DFT results

According to r2SCAN on r2SCAN+rVV10 geometries, a Hf atom (in Cl3Hf; bonded to 3 Cl, and to 2 O of the surface) of reacted HfCl4 (split into Cl3HHfO (with OH from the slab, on O) and Cl (on Ge)) on (OH + H)/Ge(100)-(2×1) (one pair per dimer, all OH on one side of the row) (surface concentration Γ = 0.78 nm⁻²) (remark: other products may be lower; less sure, as electrons probably drifted into a level that the hole pulls down) has a Bader charge of Hf (with the core hole, counting its charge) of 2.50 e and an adsorbate's gain of Bader electrons with the core hole (which overstates the charge transfer) of 0.37.